Computed values

compound & case & method & remark & ¹¹⁵In quadrupolar coupling constant C_Q [MHz] \\
\hline
amorphous InGaZnO4 of low density (5.24 g/cm³) & In atom (bonded to 4 O; 2.48 Å from the defect) at interstitial H (charge +1; as a hydroxyl; nearest metals Zn at 2.4 Å, In at 2.5 Å, In at 2.7 Å, In at 2.7 Å and Zn at 3.6 Å) & LAK on r2SCAN geometries & such values missed their lab check, which had only other elements; a learned potential made the glass & 284 \\